## HfZrTi$_4$N$_6$ (space group C2/m, no. 12)
GGA-PBEsol results
volume: 10 Å³ per atom

## ScGaN$_2$(11$\bar{2}$0) (space group R$\bar{3}$m, no. 166), 6.2 Å film
GGA-PBE results
ionization potential: 4.0 eV

## 2H delafossite copper(I) gallium oxide(10$\bar{1}$0), 7.6 Å film
GGA-PBEsol results
electron affinity: 4.2 eV

## CoCuGa$_3$(11$\bar{2}$0) (space group P3m1, no. 156), 6.2 Å film
SevenNet-0 (machine-learned potential) results
surface energy: 0.8 J/m²